{"formula": "EuIn2Si2", "sg": "P4mm", "case": "-1.2% uniaxial strain along [001]", "xc": "PET-OMat-S (machine-learned potential)", "volume per atom [Å³/atom]": 29.1}
{"formula": "monoclinic HfZrSi2", "sg": "P2_1/c", "xc": "DFT (PBE)", "density of electronic states g(E) within roughly 0.4 eV on either side of the Fermi level [states/eV per atom]": 0.291}